Calculated properties

- Mo₃Nb₃C₄ (No. 99), (001) plane strained biaxially by +0.8%: PBEsol calculated VBM–CBM gap 0.00 eV